Calculated properties

crystal	space group	method	theoretical energy gap [eV]	expt.
BaF2	P-62m	r2SCAN meta-GGA	7.08	BaF2 (Fm-3m): band gap 10.6 eV